| Formula | Space group | System | Functional | Remark | Result |
|---|---|---|---|---|---|
| BiVC2 | P3m1, #156 | 2D form, 2L | PBE+D3(BJ) | - | electronic density of states near the Fermi level (within about 0.2 eV) 0.508 states/eV per atom |
| Sr2Pb3 | P4/mbm, #127 | - | r2SCAN+D3(BJ) | - | electronic density of states near the Fermi level (within about 0.2 eV) 0.543 states/eV per atom |
| Nb3B2 | P4/mbm | (100) surface, 6.2 Å film | r2SCAN+rVV10 | - | electronic density of states near the Fermi level (within about 0.2 eV) 0.776 states/eV per atom |
| SrPtIn2 | Cmcm | (001) surface, 16.0 Å film | PBE | doubtful | electronic density of states near the Fermi level (within about 0.2 eV) 0.551 states/eV per atom |
| ordered W0.5Mo0.5(1 0 0) slab | Cmmm, #65 | slab thickness = 6.3 Å | PBEsol | - | electronic density of states near the Fermi level (within about 0.2 eV) 1.236 states/eV per atom |
| MoFeGa | I4mm | (100) surface, 7.1 Å film | PBEsol | doubtful | electronic density of states near the Fermi level (within about 0.2 eV) 1.062 states/eV per atom |
| TiNbO4(0 1 0) slab | Cmmm, #65 | slab thickness = 6.7 Å | r²SCAN | - | electronic density of states near the Fermi level (within about 0.2 eV) 0.675 states/eV per atom |
| Au | - | (110) film, about 9 Å thick, with Cu for the outermost Au | PBE | - | electronic density of states near the Fermi level (within about 0.2 eV) 0.323 states/eV per atom |
| B20 nickel monosilicide(0 0 1) slab | P213, #198 | slab thickness = 8.9 Å | r2SCAN+rVV10 | - | electronic density of states near the Fermi level (within about 0.2 eV) 0.284 states/eV per atom |
| FeNiB(0 1 0) slab | Ima2, #46 | slab thickness = 5.0 Å | PBEsol | - | electronic density of states near the Fermi level (within about 0.2 eV) 0.849 states/eV per atom; spin polarisation in the vicinity of the Fermi level -60.33 %; largest local spin magnetic moment μ_spin 2.491 μB |
| TiMoP2(0 1 0) slab | Imm2, #44 | slab thickness = 9.8 Å | r²SCAN | doubtful: the average over energy may be far from the value at the Fermi level itself, and can even change the other way | electronic density of states near the Fermi level (within about 0.2 eV) 0.444 states/eV per atom |
| HfMoN2(11-20) slab | P-6m2, #187 | slab thickness = 9.1 Å | PBE | - | electronic density of states near the Fermi level (within about 0.2 eV) 0.556 states/eV per atom |
| HfTeS2 | P21/m, #11 | 2D form, 2L | vdW-DF-cx | - | electronic density of states near the Fermi level (within about 0.2 eV) 0.135 states/eV per atom |
| TiGeSb | P4/nmm | (100) surface, 5.5 Å film | PBE | - | electronic density of states near the Fermi level (within about 0.2 eV) 0.889 states/eV per atom |
| HfTiC2 | R-3m | - | PBEsol | - | electronic density of states near the Fermi level (within about 0.2 eV) 0.149 states/eV per atom |
| Ir2Co3(0 0 1) slab | Immm, #71 | slab thickness = 19.4 Å | BLYP | - | electronic density of states near the Fermi level (within about 0.2 eV) 1.411 states/eV per atom; spin polarisation in the vicinity of the Fermi level -27.79 %; largest local spin magnetic moment μ_spin 1.672 μB |
| Ni2In3 | P-3m1 | - | PBEsol | - | electronic density of states near the Fermi level (within about 0.2 eV) 0.339 states/eV per atom |
| Rb6PAs | P-6m2 | (11-20) surface, 15.3 Å film | PBE | doubtful | electronic density of states near the Fermi level (within about 0.2 eV) 0.285 states/eV per atom |
| WC-type molybdenum mononitride(11-20) slab | P-6m2, #187 | slab thickness = 8.6 Å | PBE+rVV10L | - | electronic density of states near the Fermi level (within about 0.2 eV) 0.606 states/eV per atom |
| Cu4Zn(1 1 0) slab | I4/m, #87 | slab thickness = 4.1 Å | PBEsol | - | electronic density of states near the Fermi level (within about 0.2 eV) 0.326 states/eV per atom |
| Ni2CuZn3(1 1 0) slab | P4/mmm, #123 | slab thickness = 7.6 Å | BLYP | doubtful | electronic density of states near the Fermi level (within about 0.2 eV) 0.358 states/eV per atom |
| AuAg2(10-11) slab | P-3m1, #164 | slab thickness = 9.6 Å | PBEsol | - | electronic density of states near the Fermi level (within about 0.2 eV) 0.286 states/eV per atom |
| β-cobalt aluminide(1 1 0) slab | - | slab thickness = 18.1 Å | r²SCAN | - | electronic density of states near the Fermi level (within about 0.2 eV) 0.430 states/eV per atom |
| ScVGe4 | F222, #22 | - | PBEsol | - | electronic density of states near the Fermi level (within about 0.2 eV) 0.426 states/eV per atom |
| B27 titanium monosilicide | - | - | LDA | - | electronic density of states near the Fermi level (within about 0.2 eV) 0.295 states/eV per atom |
| IrNiSi2 | Pmc21 | (010) surface, 11.9 Å film | LDA | - | electronic density of states near the Fermi level (within about 0.2 eV) 0.343 states/eV per atom |
| TaVO4(1 0 0) slab | Cmmm, #65 | slab thickness = 6.6 Å | PBEsol | - | electronic density of states near the Fermi level (within about 0.2 eV) 0.311 states/eV per atom; spin polarisation in the vicinity of the Fermi level 42.40 % |
| hcp silver(0001) slab | P63/mmc, #194 | slab thickness = 19.1 Å | SCC-DFTB (tight binding) | - | electronic density of states near the Fermi level (within about 0.2 eV) 0.343 states/eV per atom |
| B27-titanium monoboride(0 0 1) slab | - | slab thickness = 6.8 Å | LDA | - | electronic density of states near the Fermi level (within about 0.2 eV) 0.826 states/eV per atom |
| BaAl4(1 0 0) slab | I4/mmm, #139 | slab thickness = 9.0 Å | PBE | - | electronic density of states near the Fermi level (within about 0.2 eV) 0.480 states/eV per atom |
| TaCo2Cu(11-20) slab | P3m1, #156 | slab thickness = 8.0 Å | r²SCAN | - | electronic density of states near the Fermi level (within about 0.2 eV) 0.907 states/eV per atom; spin polarisation in the vicinity of the Fermi level -25.97 %; largest local spin magnetic moment μ_spin 1.945 μB |
| TiAl2 | - | thin film exposing the (001) face, roughly 12 angstroms thick | PBEsol | - | electronic density of states near the Fermi level (within about 0.2 eV) 0.458 states/eV per atom |